Calculations on an isolated [001] wire in vacuum, 0.63 nm in diameter, of tetragonal Al3Hf in I4/mmm (D022 structure, 16 atoms per repeat, as Al12Hf4) with r2SCAN (remark: not checked against measurements; partly reconstructed from the ideal cut; magnetic here, unlike the bulk, perhaps spuriously) yield an excess energy over the bulk crystal (0 K) of 1.277 eV/atom and an excess energy per nominal surface area (0 K) of 1.88 J/m².

Calculations on a free-standing 1.27 nm thick (110) film of TiAl in P4/mmm (indices of the four-atom cell, 9 atomic layers, both faces Al-terminated) with PBEsol on rescaled r2SCAN geometries (remark: not checked against measurements) yield an excess energy over the bulk crystal (0 K, surplus atoms referred to Al metal) of 0.220 eV/atom and an excess energy per nominal surface area (0 K, surplus atoms referred to Al metal) of 1.41 J/m².